[r2SCAN] Ba5Sn3 [Fmmm], As substituting for Sn (8-fold site), 1 in 12: electronic density of states near the Fermi level (within about 0.4 eV) = 0.469 states/eV per atom
[vdW-DF-cx] ScGaAl2P4 [No. 123], biaxially strained by +3% in the (001) plane: electronic density of states near the Fermi level (within about 0.4 eV) = 0.278 states/eV per atom
[r2SCAN] HfZr2TaS8, neutral S vacancy (site 2 of 4) in a sheet, 24-atom cell (remark: doubtful): electronic density of states near the Fermi level (within about 0.4 eV) = 0.389 states/eV per atom
[PBEsol] FePt2Ni [No. 123], Al_Ni, x_Al = 25%: electronic density of states near the Fermi level (within about 0.4 eV) = 0.985 states/eV per atom, DOS spin polarization near EF = -35.50 %, M_tot per cell = 15.85 μB, maximum site-projected spin moment = 3.033 μB